Computed values

Crystal & Method & Remark & Result \\
\hline
cubic ZnS(110)/Te(10$\bar{1}$0) junction & r2SCAN+rVV10 & - & work of separation 0.22 J m-2; minimum distance across the interface d$_{min}$ 2.89 Å; interface dipole potential 0.46 eV \\
WSi$_2$(101)/Y$_2$GeO$_5$(20$\bar{1}$) junction & r2SCAN+rVV10 & this method failed a lab check: work of separation & work of separation 1.14 J m-2 \\
Pm-3m NiAl(110) on Fdd2 Ba3P4(010) & r2SCAN+rVV10 & this method failed a lab check: work of separation & work of separation 1.11 J m-2 \\
ZrTe$_2$(0001)/Nb$_3$Si(110) junction & r2SCAN+rVV10 & - & work of separation 2.01 J m-2; minimum distance across the interface d$_{min}$ 2.72 Å; contact potential difference Φ(ZrTe$_2$) − Φ(Nb$_3$Si) 0.51 eV \\
W$_5$Si$_3$(100)/Sc$_2$O$_3$(100) junction & r2SCAN+rVV10 & this method failed a lab check: work of separation & work of separation 2.04 J m-2 \\
Cu(111)–wolframite-structured ZnWO$_4$(010) interface & r2SCAN+rVV10 & this method failed a lab check: a work of adhesion's change between two substrates & work of separation 0.78 J m-2; W$_{ad}$ (capped at 2γ_metal) 0.78 J m-2; Young contact angle θ$_Y$ 126 degrees \\
RbAu(110)/BaMgF$_4$(010) junction & r2SCAN+rVV10 & - & work of separation 0.65 J m-2; minimum distance across the interface d$_{min}$ 2.68 Å; interface dipole potential -0.68 eV \\
Ni$_3$Si(100)/Nb$_3$Sn(100) junction & r2SCAN+rVV10 & - & work of separation 4.65 J m-2; minimum distance across the interface d$_{min}$ 2.49 Å; contact potential difference Φ(Ni$_3$Si) − Φ(Nb$_3$Sn) 0.92 eV \\
AlAs(100)/CaS(100) junction & r2SCAN+rVV10 & - & work of separation 0.95 J m-2; minimum distance across the interface d$_{min}$ 2.38 Å; interface dipole potential 1.99 eV \\
Sr$_2$Nb$_2$O$_7$(010)/SnF$_4$(001) junction & r2SCAN+rVV10 & - & work of separation 0.19 J m-2; minimum distance across the interface d$_{min}$ 2.63 Å; interface dipole potential 0.00 eV \\
Ir(001)–C40-structured NbSi$_2$(11$\bar{2}$1) interface & r2SCAN+rVV10 & this method failed its lab check & work of separation 5.22 J m-2; W$_{ad}$ (capped at 2γ_metal) 5.22 J m-2; Young contact angle θ$_Y$ 62 degrees \\
TaRu(101)/BaSi$_2$O$_5$(100) junction & r2SCAN+rVV10 & this method failed a lab check: work of separation & work of separation 1.07 J m-2 \\
Bi(01$\bar{1}$2)/AgAlTe$_2$(101) junction & r2SCAN+rVV10 & this method failed a lab check: work of separation & work of separation 0.38 J m-2 \\
ZrPtGe(001)/Ca$_4$Sb$_2$O(001) junction & r2SCAN+rVV10 & this method failed a lab check: work of separation & work of separation 1.47 J m-2 \\
Pnma Sn2S3(001) on R-3m Sb2Te3(0001) & r2SCAN+rVV10 & - & work of separation 0.25 J m-2; minimum distance across the interface d$_{min}$ 3.56 Å; interface dipole potential 0.19 eV \\
LaCuOSe(100)/GaSb(110) junction & r2SCAN+rVV10 & - & work of separation 0.50 J m-2; minimum distance across the interface d$_{min}$ 2.61 Å; interface dipole potential -0.88 eV \\